Computed values

PBEsol on rescaled r2SCAN geometries gives chlorine diffusing interstitially in hexagonal molybdenum phosphide (space group No. 187) (path involves P kick-out, forming Cl_P) (remark: not checked against measurements; the small cell strains the saddle, raising its energy; reaching this path from the most stable site may cost more) a 3D migration energy barrier Em without zero-point correction of 2.55 eV and an Em for 3D diffusion (incl. r2SCAN ZPE) of 2.52 eV. r2SCAN meta-GGA gives an In atom (neighbours O at 2.11, 2.14, 2.15, 2.20, 2.24 and 2.30 Å; nearest metal Ga at 2.96 Å; 3.69 Å from the defect) at interstitial H (charge +1; as a hydroxyl; nearest metals In at 2.7 Å, In at 2.7 Å, In at 2.8 Å, In at 2.9 Å and In at 3.0 Å) in amorphous In-Ga oxide (In:Ga = 3:1) (remark: such values missed their lab check, which had only other elements; a learned potential made the glass; includes a lasting rearrangement of the glass) a ¹¹⁵In NQCC (C_Q) of 176 MHz and an asymmetry parameter η of the electric field gradient tensor of 0.22.